Task: estimate the r2SCAN result for Pd2HoSi (Pnma).
Answer: plasma frequency 2.46 eV, rms Fermi velocity 3.53 ×10⁵ m/s, resistivity times mean free path 31.0 ×10⁻¹⁶ Ω m², lowest plasma frequency 1.95 eV, highest plasma frequency 2.97 eV and resistivity times mean free path along best axis 22.0 ×10⁻¹⁶ Ω m²

Task: estimate the r2SCAN+rVV10 result for La4SiPS2 (P2/m).
Answer: plasma frequency 3.29 eV, rms Fermi velocity 6.44 ×10⁵ m/s, resistivity times mean free path 29.3 ×10⁻¹⁶ Ω m², lowest plasma frequency 3.27 eV, highest plasma frequency 3.32 eV and resistivity times mean free path along best axis 28.8 ×10⁻¹⁶ Ω m²

Q: What does r2SCAN give for InHfFe2 (Pmma)?
A: The plasma frequency is 2.71 eV, the rms Fermi velocity is 3.00 ×10⁵ m/s, the resistivity times mean free path is 22.0 ×10⁻¹⁶ Ω m², the lowest plasma frequency is 1.20 eV, the highest plasma frequency is 3.33 eV and the resistivity times mean free path along best axis is 15.2 ×10⁻¹⁶ Ω m².

Q: What does r2SCAN give for ZnNiY (P-62m)?
A: The plasma frequency is 3.80 eV, the rms Fermi velocity is 3.56 ×10⁵ m/s, the resistivity times mean free path is 13.3 ×10⁻¹⁶ Ω m², the lowest plasma frequency is 3.17 eV, the highest plasma frequency is 4.83 eV and the resistivity times mean free path along best axis is 8.20 ×10⁻¹⁶ Ω m².

Task: estimate the r2SCAN result for HfZr3S6 (C2/m).
Answer: plasma frequency 3.85 eV, rms Fermi velocity 5.10 ×10⁵ m/s, resistivity times mean free path 17.9 ×10⁻¹⁶ Ω m², lowest plasma frequency 3.03 eV, highest plasma frequency 4.30 eV and resistivity times mean free path along best axis 15.0 ×10⁻¹⁶ Ω m²

Task: estimate the r2SCAN result for Sn3Rh4P (Pm).
Answer: plasma frequency 3.88 eV, rms Fermi velocity 4.64 ×10⁵ m/s, resistivity times mean free path 16.8 ×10⁻¹⁶ Ω m², lowest plasma frequency 2.21 eV, highest plasma frequency 5.21 eV and resistivity times mean free path along best axis 10.5 ×10⁻¹⁶ Ω m²

Task: estimate the r2SCAN result for Zr4AsP3 (R-3m).
Answer: plasma frequency 4.61 eV, rms Fermi velocity 5.86 ×10⁵ m/s, resistivity times mean free path 14.9 ×10⁻¹⁶ Ω m², lowest plasma frequency 3.14 eV, highest plasma frequency 5.20 eV and resistivity times mean free path along best axis 12.1 ×10⁻¹⁶ Ω m²

Q: What does r2SCAN give for Pt3Sr2Ge (R-3m)?
A: The plasma frequency is 5.27 eV, the rms Fermi velocity is 6.48 ×10⁵ m/s, the resistivity times mean free path is 12.4 ×10⁻¹⁶ Ω m², the lowest plasma frequency is 4.29 eV, the highest plasma frequency is 6.83 eV and the resistivity times mean free path along best axis is 8.08 ×10⁻¹⁶ Ω m².

Task: estimate the r2SCAN result for Al4Ni15Mo (P4/mmm).
Answer: plasma frequency 2.36 eV, rms Fermi velocity 2.26 ×10⁵ m/s, resistivity times mean free path 23.7 ×10⁻¹⁶ Ω m², lowest plasma frequency 1.26 eV, highest plasma frequency 2.74 eV and resistivity times mean free path along best axis 17.6 ×10⁻¹⁶ Ω m²

Task: estimate the r2SCAN result for Zn9Pd3Sr (C2/m).
Answer: plasma frequency 4.92 eV, rms Fermi velocity 6.34 ×10⁵ m/s, resistivity times mean free path 14.3 ×10⁻¹⁶ Ω m², lowest plasma frequency 4.36 eV, highest plasma frequency 5.49 eV and resistivity times mean free path along best axis 11.9 ×10⁻¹⁶ Ω m²

Task: estimate the r2SCAN result for Al15Ga3Cu2La5 (I4mm).
Answer: plasma frequency 2.51 eV, rms Fermi velocity 3.15 ×10⁵ m/s, resistivity times mean free path 27.6 ×10⁻¹⁶ Ω m², lowest plasma frequency 2.29 eV, highest plasma frequency 2.61 eV and resistivity times mean free path along best axis 25.3 ×10⁻¹⁶ Ω m²

Q: What does r2SCAN give for CuHf2Ge4 (Cmcm)?
A: The plasma frequency is 3.67 eV, the rms Fermi velocity is 5.88 ×10⁵ m/s, the resistivity times mean free path is 22.9 ×10⁻¹⁶ Ω m², the lowest plasma frequency is 2.37 eV, the highest plasma frequency is 4.29 eV and the resistivity times mean free path along best axis is 17.3 ×10⁻¹⁶ Ω m².

Q: What does r2SCAN give for YPd5P (P4/mmm)?
A: The plasma frequency is 3.28 eV, the rms Fermi velocity is 4.60 ×10⁵ m/s, the resistivity times mean free path is 24.1 ×10⁻¹⁶ Ω m², the lowest plasma frequency is 3.16 eV, the highest plasma frequency is 3.52 eV and the resistivity times mean free path along best axis is 23.8 ×10⁻¹⁶ Ω m².

Task: estimate the r2SCAN result for GaPd4Si (Pnma).
Answer: plasma frequency 4.60 eV, rms Fermi velocity 6.14 ×10⁵ m/s, resistivity times mean free path 15.2 ×10⁻¹⁶ Ω m², lowest plasma frequency 3.95 eV, highest plasma frequency 5.42 eV and resistivity times mean free path along best axis 11.1 ×10⁻¹⁶ Ω m²

Task: estimate the r2SCAN result for ZnPdRhZr (I-4m2).
Answer: plasma frequency 4.74 eV, rms Fermi velocity 6.48 ×10⁵ m/s, resistivity times mean free path 14.5 ×10⁻¹⁶ Ω m², lowest plasma frequency 2.84 eV, highest plasma frequency 7.15 eV and resistivity times mean free path along best axis 6.27 ×10⁻¹⁶ Ω m²

Task: estimate the r2SCAN result for AuPd3Sb8 (R-3).
Answer: plasma frequency 3.16 eV, rms Fermi velocity 5.50 ×10⁵ m/s, resistivity times mean free path 28.5 ×10⁻¹⁶ Ω m², lowest plasma frequency 3.11 eV, highest plasma frequency 3.25 eV and resistivity times mean free path along best axis 27.3 ×10⁻¹⁶ Ω m²